SnGeSe$_2$, two-dimensional structure
functional: PET-OMat-S (machine-learned potential)
energy of mixing from GeSe and SnSe as such sheets: 4.862 meV/atom